DFT results

Formula	Symmetry	Case	observed	Method	Remark	Result
iron lead silicide (Fe6PbSi)	No. 123	-	-	DFT (LDA)	-	density of states within about 0.2 eV of the Fermi level 0.965 states/eV per atom; spin polarisation near the Fermi level -27.81 %; largest spin moment on one atom 2.547 μB
Ti-Fe compound Ti4Fe	No. 87	external pressure of 12 GPa	-	AM05	-	density of states within about 0.2 eV of the Fermi level 1.197 states/eV per atom
Hf-Au compound HfAu3	No. 139	-	-	DFT-HSE06	-	density of states within about 0.2 eV of the Fermi level 0.384 states/eV per atom; mean Fermi velocity 7.442 10⁵ m/s
MgRuGa	I4mm	-	-	optB88-vdW	-	density of states within about 0.2 eV of the Fermi level 0.468 states/eV per atom; mean Fermi velocity 4.248 10⁵ m/s
Ba-Cu-Sn compound BaCuSn3	No. 107	(100) in-plane biaxial strain of +1%, no out-of-plane cell relaxation	-	DFT-PBEsol	-	density of states within about 0.2 eV of the Fermi level 0.275 states/eV per atom; energy relative to the unstrained cell 1.954 meV/atom; mean in-plane stress, positive in tension 1.157 GPa
hcp K	No. 194	-	K (bcc, Im-3m): Young's modulus 3.53 GPa; K (phase not stated): shear modulus 1.3 GPa (90 K, low reliability)	DFT-PBEsol	-	density of states within about 0.2 eV of the Fermi level 0.747 states/eV per atom; mean Fermi velocity 7.897 10⁵ m/s; shear modulus (Hill average) 1.40 GPa; Young's modulus (Hill average) 3.74 GPa; elastic constant C11 6.09 GPa; elastic constant C12 3.65 GPa
Mg-Zr-Pd-Al compound MgZrPdAl	No. 216	-	-	DFT-PBEsol	-	density of states within about 0.2 eV of the Fermi level 0.446 states/eV per atom; mean Fermi velocity 4.994 10⁵ m/s; shear modulus (Hill average) 34.79 GPa; Young's modulus (Hill average) 94.38 GPa; elastic constant C11 125.3 GPa; elastic constant C12 101.8 GPa
PdTeSe	No. 11	-	-	DFT-r2SCAN	-	density of states within about 0.2 eV of the Fermi level 0.418 states/eV per atom; Drude plasma energy (mean over directions) 4.514 eV; resistivity times mean free path, ρλ (mean over directions) 16.54 10⁻¹⁶ Ω m²; energy relative to the P3m1 structure 7.33 meV/atom
Ti3Mo3IrAl	R3	-	-	rev-vdW-DF2	-	density of states within about 0.2 eV of the Fermi level 0.755 states/eV per atom
Nb5VMo2	C2	-3% uniaxial strain along [100]	-	DFT-r2SCAN	-	density of states within about 0.2 eV of the Fermi level 0.927 states/eV per atom; energy relative to the unstrained cell 4.015 meV/atom; uniaxial stress, positive in tension -3.839 GPa
GeSi3	R-3	+1% biaxial strain in the (0001) plane, other dimensions held	-	DFT (LDA)	-	density of states within about 0.2 eV of the Fermi level 0.120 states/eV per atom
Cr-Fe-Al compound Cr2FeAl	No. 47	-	-	optB88-vdW+SOC	doubtful: the run may have ended in a false, metastable or unconverged electronic or spin state	density of states within about 0.2 eV of the Fermi level 1.075 states/eV per atom; largest spin moment on one atom 0.001 μB
In-Al-Zn compound InAlZn2	No. 123	at the lattice parameters of InAlSn2	-	DFT-PBEsol	-	density of states within about 0.2 eV of the Fermi level 0.442 states/eV per atom; mean Fermi velocity 10.78 10⁵ m/s; Drude plasma energy (mean over directions) 9.152 eV; Drude plasma energy (in the basal plane) 9.605 eV; Drude plasma energy (along c) 8.173 eV; resistivity times mean free path, ρλ (mean over directions) 7.628 10⁻¹⁶ Ω m²
FeRhPt4	Amm2	-	-	WC	-	density of states within about 0.2 eV of the Fermi level 1.233 states/eV per atom; spin polarisation near the Fermi level 16.98 %; largest spin moment on one atom 3.141 μB
Ta-Ni-Cd compound TaNi6Cd	No. 123	at the lattice parameters of TaNi6In	-	DFT-PBEsol	-	density of states within about 0.2 eV of the Fermi level 0.888 states/eV per atom
LaAl2Si2	P-3m1	-	-	rMS-RPBEl	-	density of states within about 0.2 eV of the Fermi level 0.375 states/eV per atom